Computed values

Pt2HgI6 (space group No. 12) by r2SCAN+rVV10 -> density 6.91 g/cm³, energy above competing phases 55 meV/atom, cohesive energy 2.58 eV/atom
InNa5O4 (space group No. 111) by r2SCAN -> density 3.33 g/cm³, energy above competing phases 204 meV/atom, cohesive energy 3.28 eV/atom